According to ωB97M-V//PBE0-D3(BJ), the gas-phase reaction AlMe2(vinyl) → AlMe2 + vinyl (remark: not checked against measurements) has a bond dissociation enthalpy (BDE) at 298 K of 392.6 kJ/mol, a ΔG$_r$ at 298 K and 1 bar of 344 kJ/mol, a ΔG$_r$ at 500 K and 1 bar of 310 kJ/mol and a ΔG$_r$ at 700 K and 1 bar of 276 kJ/mol.

At the CCSD(T)//PBE0-D3(BJ) level, the gas-phase reaction SeFCl → SeCl + F shows a bond dissociation enthalpy (BDE) at 298 K of 318.9 kJ/mol.

At the CCSD(T)//PBE0-D3(BJ) level, the gas-phase reaction GeMe2(OH)2 → GeMe2(OH) + OH (remark: not checked against measurements) shows a bond dissociation enthalpy (BDE) at 298 K of 456.2 kJ/mol.

According to PBE0-D3(BJ), the gas-phase reaction Ru(EtCp)2 → Ru(EtCp) + EtCp (remark: not checked against measurements) has a bond dissociation enthalpy (BDE) at 298 K of 571.1 kJ/mol and an entropy of reaction, ΔS$_{rxn}$ (T = 298 K, P = 1 bar) of 240 J/(mol K).

According to r2SCAN-D4//PBE0-D3(BJ), the gas-phase reaction Fe(CO)5 → Fe(CO)4 + CO (remark: this method missed its lab check; a ground state's spin is unsure) has a bond dissociation enthalpy (BDE) at 298 K of 182.1 kJ/mol.

At the r2SCAN-D4//PBE0-D3(BJ) level, the gas-phase reaction AlMe2(OH) → AlMe(OH) + Me (remark: not checked against measurements) shows a bond dissociation enthalpy (BDE) at 298 K of 317.7 kJ/mol.

According to ωB97M(2)//PBE0-D3(BJ), the gas-phase reaction Rh(MeCp)(C4H6) → Rh(C4H6) + MeCp (C4H6: butadiene) (remark: not checked against measurements; far from the other functionals) has a bond dissociation enthalpy (BDE) at 298 K of 472.8 kJ/mol.

According to CCSD(T)//PBE0-D3(BJ), the gas-phase reaction TiF4(PH3) → TiF4 + PH3 (remark: not checked against measurements) has a bond dissociation enthalpy (BDE) at 298 K of 20.9 kJ/mol.

According to CCSD(T)//PBE0-D3(BJ), the gas-phase reaction SiCl3(OCH2CF3) → SiCl3 + OCH2CF3 (remark: not checked against measurements) has a bond dissociation enthalpy (BDE) at 298 K of 495.8 kJ/mol.

According to CCSD(T)//PBE0-D3(BJ), the gas-phase reaction B(NMe2)(OiPr)2 → B(OiPr)2 + NMe2 (remark: not checked against measurements) has a bond dissociation enthalpy (BDE) at 298 K of 475.7 kJ/mol.

According to ωB97M(2)//PBE0-D3(BJ), the gas-phase reaction SiCl3Br → SiCl3 + Br has a bond dissociation enthalpy (BDE) at 298 K of 385.8 kJ/mol.

According to ωB97M(2)//PBE0-D3(BJ), the gas-phase reaction GeCl4(PMe3) → GeCl4 + PMe3 (remark: not checked against measurements) has a bond dissociation enthalpy (BDE) at 298 K of 28.1 kJ/mol.

At the ωB97M(2)//PBE0-D3(BJ) level, the gas-phase reaction Y(NiPr2)3 → Y(NiPr2)2 + NiPr2 (remark: not checked against measurements) shows a bond dissociation enthalpy (BDE) at 298 K of 373.7 kJ/mol.

At the ωB97M(2)//PBE0-D3(BJ) level, the gas-phase reaction ZrCl4(CO) → ZrCl4 + CO (remark: not checked against measurements) shows a bond dissociation enthalpy (BDE) at 298 K of 23.4 kJ/mol.

At the ωB97M-V//PBE0-D3(BJ) level, the gas-phase reaction LaPhCl2 → LaCl2 + Ph (remark: not checked against measurements) shows a bond dissociation enthalpy (BDE) at 298 K of 341.0 kJ/mol, a ΔG$_r$ at 298 K and 1 bar of 292 kJ/mol, a ΔG$_r$ at 500 K and 1 bar of 256 kJ/mol and a ΔG$_r$ at 700 K and 1 bar of 220 kJ/mol.

According to r2SCAN-D4//PBE0-D3(BJ), the gas-phase reaction TaCl5(C2H4) → TaCl5 + C2H4 (remark: not checked against measurements) has a bond dissociation enthalpy (BDE) at 298 K of 23.1 kJ/mol.